DFT results

Formula, System, Functional, Remark, d(O–Si) [angstrom], O–Sn bond length to the adsorbate [angstrom]
amorphous SiO2 with 4.1 OH per nm², "surface O atom (bonded to Si, and to Sn of the adsorbate; 0.4 Å below the adsorbate-free surface's top heavy atom) beside reacted Sn(NMe2)4 (turned into C8H25N4Sn (with H from the slab, on O)), coverage 0.69 per nm²", r2SCAN+rVV10, "one small patch, and a learned potential made the glass; the surface is metastable, as it has a lower form; other products may be lower", 1.59, 2.05